DFT results

[r²SCAN+rVV10] Ni₂Li₂C (space group P4/mmm): share of the equilibrium shape on {001} = 29.2 %
[DFT-r2SCAN] ScGeO (space group P4/nmm): share of the equilibrium shape on {001} = 5.4 %
[DFT-r2SCAN] NbBe3 (space group R-3m), face: (0 0 1): share of the equilibrium shape on {001} = 12 %
[r²SCAN+rVV10] Sn₂InSb (space group I4̄2d): share of the equilibrium shape on {001} = 3.6 %
[DFT-r2SCAN] NiZr₂Hf₈Sb₅ (space group I422): share of the equilibrium shape on {001} = 0.5 %
[DFT-r2SCAN] Ta₃YC₄ (space group R3̄m), face: (0 0 1): share of the equilibrium shape on {001} = 0.0 %
[DFT-r2SCAN] Ba3Nb2O7 (space group I4/mmm): share of the equilibrium shape on {001} = 50.1 %
[r²SCAN+rVV10] Cd₂CuBSe₄ (space group I4̄2m): share of the equilibrium shape on {001} = 0.0 %
[DFT-r2SCAN] Ba3Ir2Zn7 (space group I4/mmm): share of the equilibrium shape on {001} = 48 %
[r²SCAN+rVV10] LiAlTe2 (space group I-42d): share of the equilibrium shape on {001} = 0.0 %
[DFT-r2SCAN] AuHf (space group P4/nmm): share of the equilibrium shape on {001} = 19.9 %
[DFT-r2SCAN] Pd4H (space group Pm-3m) (remark: with most of the surface rearranged): share of the equilibrium shape on {001} = 5.5 %
[DFT-r2SCAN] Co8Pt (space group I4/mmm), face: (0 0 1): share of the equilibrium shape on {001} = 5 %
[DFT-r2SCAN] SnZnAg₂S₄ (space group I4̄2m), face: (0 0 1): share of the equilibrium shape on {001} = 20 %
[DFT-r2SCAN] CaHf3N4 (space group R-3m), face: (0 0 1): share of the equilibrium shape on {001} = 7 %
[DFT-r2SCAN] Y2SiTe (space group I41/amd): share of the equilibrium shape on {001} = 21.5 %
[DFT-r2SCAN] Li2HgSiSe4 (space group I-42m), face: (0 0 1) (remark: with most of the surface rearranged): share of the equilibrium shape on {001} = 1.9 %
[DFT-r2SCAN] Cu₂SrS₂ (space group I4₁/amd) (remark: with most of the surface rearranged): share of the equilibrium shape on {001} = 8 %
[DFT-r2SCAN] ZrSc₄N₄ (space group I4/m): share of the equilibrium shape on {001} = 32.5 %
[DFT-r2SCAN] CdZr (space group P4/nmm): share of the equilibrium shape on {001} = 27.9 %
[DFT-r2SCAN] HfY₄N₄ (space group I4/m): share of the equilibrium shape on {001} = 18.6 %
[DFT-r2SCAN] Hf2Zr8MnSb5 (space group I422): share of the equilibrium shape on {001} = 2.7 %
[DFT-r2SCAN] UNa₄S₅ (space group I4/m): share of the equilibrium shape on {001} = 29 %
[DFT-r2SCAN] ZrS (space group P4/nmm): share of the equilibrium shape on {001} = 50.3 %
[DFT-r2SCAN] Ga₂Ir₂Ac (space group P4/nmm): share of the equilibrium shape on {001} = 2.1 %
[DFT-r2SCAN] Cu₂SrO₂ (space group I4₁/amd): share of the equilibrium shape on {001} = 0.0 %
[r²SCAN+rVV10] MgGeP₂ (space group I4̄2d): share of the equilibrium shape on {001} = 0.0 %
[r²SCAN+rVV10] GaCd₂AgSe₄ (space group I4̄2m): share of the equilibrium shape on {001} = 3.8 %
[r²SCAN+rVV10] CdGeP₂ chalcopyrite: share of the equilibrium shape on {001} = 0.4 %